* rutile ruthenium(IV) oxide: PBE+D3 (remark: the same as without the splitting, since it is a metal in PBE+D3) ω_max(Γ) with LO-TO splitting 698 cm^-1